DFT results

formula; space group; case; functional; remark; result
hafnium digermanide (HfGe2); -; thin film exposing the (001) face, about 9 Å thick; DFT-LDA; -; density of states within about 0.2 eV of the Fermi level 0.358 states/eV per atom
WGeSi; I4mm; -; WC; -; "density of states within about 0.2 eV of the Fermi level 0.179 states/eV per atom; mean Fermi velocity 4.790 10⁵ m/s"
D03 TaW3; -; (110)-oriented surface, 9.0 Å film; GGA-PBEsol; doubtful; density of states within about 0.2 eV of the Fermi level 0.672 states/eV per atom
MoReS4; Cm; free-standing 2D crystal, 1 layer; PBE+D3(BJ); -; density of states within about 0.2 eV of the Fermi level 0.510 states/eV per atom
HfTiS2Se2; P2/m; -; r2SCAN meta-GGA; -; density of states within about 0.2 eV of the Fermi level 0.075 states/eV per atom
ordered Zr0.5Ti0.5Si; -; thin film exposing the (100) face, about 10 Å thick (on the ordered crystal's own axes), with Hf for the outermost Zr; GGA-PBE; -; density of states within about 0.2 eV of the Fermi level 0.564 states/eV per atom
calcium (Ca); -; thin film exposing the (110) face, about 10 Å thick, with Ba for the outermost Ca; PW91; -; density of states within about 0.2 eV of the Fermi level 1.603 states/eV per atom
rhodium (Rh); -; -; GGA-PBE; -; "density of states within about 0.2 eV of the Fermi level 1.270 states/eV per atom; mean Fermi velocity 6.212 10⁵ m/s"
IrCoAl2; -; thin film exposing the (110) face, about 8 Å thick; GGA-PBE; -; density of states within about 0.2 eV of the Fermi level 0.605 states/eV per atom
SrZnAlSi2; P3m1; (11-20) surface, 8.3 Å film; GGA-PBE; -; density of states within about 0.2 eV of the Fermi level 0.564 states/eV per atom
CoCu; P-3m1; (10-10) surface, 8.6 Å film; LDA (VWN); -; "density of states within about 0.2 eV of the Fermi level 0.720 states/eV per atom; spin polarisation near the Fermi level -50.29 %; largest spin moment on one atom 1.677 μB"
LiAg; -; (110) film, about 13 Å thick, with Zr for the outermost Li; GGA-PBE; doubtful; density of states within about 0.2 eV of the Fermi level 0.623 states/eV per atom